Calculated properties

| Crystal | Symmetry | System | Method | Remark | Result |
|---|---|---|---|---|---|
| Mo4Te3 | R-3m | +1.6% biaxial strain in the (0001) plane, other dimensions held | PET-OMAD-S (machine-learned potential) | - | ΔE vs. the undeformed cell 7.663 meV atom⁻¹; avg. in-plane stress (+ = tension) 3.918 GPa |
| hexagonal ordered Si0.5Ge0.5 | P-6m2 | -0.8% uniaxial strain along [11-20] | DFT-PBE | - | ΔE vs. the undeformed cell 0.643 meV atom⁻¹; σ_uniaxial (tensile > 0) -1.177 GPa |
| tetragonal YTaAg3Ga3 | P-4m2 | +1.5% biaxial strain in the (110) plane | DFT-r2SCAN | - | ΔE vs. the undeformed cell 4.018 meV atom⁻¹; avg. in-plane stress (+ = tension) 2.276 GPa |
| Ti2CSn MAX phase | - | +1.5% shear strain between [11-20] and [1-100] | MACE-MPA-0 (machine-learned potential) | - | ΔE vs. the undeformed cell 0.899 meV atom⁻¹; shearing stress 1.278 GPa |
| vanadium disulfide | - | 2D sheet, +1.6% biaxial strain in its plane | SevenNet-l3i5 (machine-learned potential) | - | ΔE vs. the undeformed cell 4.036 meV atom⁻¹; mean in-plane 2D stress (positive = tensile) 1.324 N/m |
| rhombohedral HgCdSTe | R3m | -1.5% biaxial strain in the (10-10) plane | DFT-PBEsol | - | ΔE vs. the undeformed cell 2.819 meV atom⁻¹; avg. in-plane stress (+ = tension) -1.003 GPa |
| monoclinic ordered W0.5Mo0.5S2 | Pm | +1% biaxial strain in the (001) plane, other dimensions held | PET-OMAD-S+D3(BJ) (machine-learned potential) | - | ΔE vs. the undeformed cell 3.255 meV atom⁻¹; avg. in-plane stress (+ = tension) 3.120 GPa |
| bismuthinite (bismuth sulfide) | - | -2.4% biaxial strain in the (001) plane | PET-OMat-S+D3(BJ) (machine-learned potential) | - | ΔE vs. the undeformed cell 7.931 meV atom⁻¹; avg. in-plane stress (+ = tension) -2.172 GPa |
| tetragonal HfZrTiSiO8 | I-4m2 | -0.8% biaxial strain in the (001) plane | DFT-PBE | - | ΔE vs. the undeformed cell 1.839 meV atom⁻¹; avg. in-plane stress (+ = tension) -2.863 GPa |
| Zn5C2Te | P-62m | -1% biaxial strain in the (0001) plane | DFT-PBE | - | ΔE vs. the undeformed cell 1.642 meV atom⁻¹; avg. in-plane stress (+ = tension) -1.550 GPa |
| Sc5AlN6 | C2/m | +2% biaxial strain in the (001) plane, other dimensions held | SevenNet-0 (machine-learned potential) | - | ΔE vs. the undeformed cell 12.27 meV atom⁻¹; avg. in-plane stress (+ = tension) 8.594 GPa |
| tetragonal ordered HgS0.75Te0.25 | I-42m | +1.2% biaxial strain in the (001) plane | Stillinger-Weber (force field) | - | ΔE vs. the undeformed cell 1.642 meV atom⁻¹; avg. in-plane stress (+ = tension) 0.803 GPa |
| tetragonal trimolybdenum phosphide | I-42m | -2.25% uniaxial strain along [001], other dimensions held | PET-OMat-S (machine-learned potential) | - | ΔE vs. the undeformed cell 9.032 meV atom⁻¹; σ_uniaxial (tensile > 0) -9.187 GPa |
| tetragonal BaCaF2Cl2 | P4mm | +0.8% uniaxial strain along [001] | SevenNet-0 (machine-learned potential) | - | ΔE vs. the undeformed cell 0.142 meV atom⁻¹; σ_uniaxial (tensile > 0) 0.277 GPa |
| orthorhombic TiSi2O6 | C222 | -2.4% uniaxial strain along [010], other dimensions held | DFT-PBE | - | ΔE vs. the undeformed cell 4.398 meV atom⁻¹; σ_uniaxial (tensile > 0) -3.316 GPa |
| 3R-gallium selenide | - | -0.8% biaxial strain in the (0001) plane | PBE+D3(BJ) | - | ΔE vs. the undeformed cell 1.266 meV atom⁻¹; avg. in-plane stress (+ = tension) -0.913 GPa |
| high tridymite (silica) | - | -1.6% biaxial strain in the (10-10) plane | PET-MAD-S 1.6 (machine-learned potential) | - | ΔE vs. the undeformed cell 6.156 meV atom⁻¹; avg. in-plane stress (+ = tension) -3.663 GPa |
| CuAu-ordered GaSb0.5As0.5 | P-4m2 | +1.6% biaxial strain in the (100) plane | DFT-PBEsol | - | ΔE vs. the undeformed cell 4.773 meV atom⁻¹; avg. in-plane stress (+ = tension) 1.935 GPa |
| CoCuAl3 | I4mm | -1% biaxial strain in the (001) plane | CHGNet 0.3.0 (machine-learned potential) | - | ΔE vs. the undeformed cell 0.782 meV atom⁻¹; avg. in-plane stress (+ = tension) -0.801 GPa |
| γ-tellurium dioxide | P212121 | -0.75% biaxial strain in the (001) plane | DFT-PBE | - | ΔE vs. the undeformed cell 0.393 meV atom⁻¹; avg. in-plane stress (+ = tension) -0.301 GPa |
| tetragonal magnesium oxide | P42/mnm | -1% uniaxial strain along [001] | SevenNet-l3i5+D3(BJ) (machine-learned potential) | - | ΔE vs. the undeformed cell 0.437 meV atom⁻¹; σ_uniaxial (tensile > 0) -1.131 GPa |
| rhombohedral Ru3Co2Ga5 | R-3m | +1.5% biaxial strain in the (0001) plane | DFT-PBE | - | ΔE vs. the undeformed cell 5.701 meV atom⁻¹; avg. in-plane stress (+ = tension) 4.941 GPa |
| cubic perovskite barium titanate | - | -1% uniaxial strain along [001] | rigid-ion Morse (force field) | - | ΔE vs. the undeformed cell 0.546 meV atom⁻¹; σ_uniaxial (tensile > 0) -1.375 GPa |
| rhombohedral bismuth ferrite | - | +3.6% biaxial strain in the (0001) plane, other dimensions held | DFT-PBEsol | doubtful | ΔE vs. the undeformed cell 30.50 meV atom⁻¹ |